First-principles data

Formula; Case; Theory; Mo-N Wiberg bond order (bond to the leaving group); Intrinsic atomic orbital charge on the central Mo [e]; Intrinsic atomic orbital charge on the leaving N [e]; HOMO energy [eV]; LUMO energy (may be a diffuse state) [eV]
MoO2(OH)–NHMoO2OH in aqueous solution; starting structure, before any attack on the bond at the dash; ωB97M-V/SMD//B3LYP-D4; 0.83; 1.90; -0.98; -10.605; -0.742